Simulation summary

## (101)-oriented TaNb<sub>12</sub>In<sub>3</sub> surface [Pmmm]
r2SCAN results
surface energy γ: 2.08 J m-2

## (010)-oriented PbRhTe surface [P2<sub>1</sub>/c]
r2SCAN results
workfunction: 4.35 eV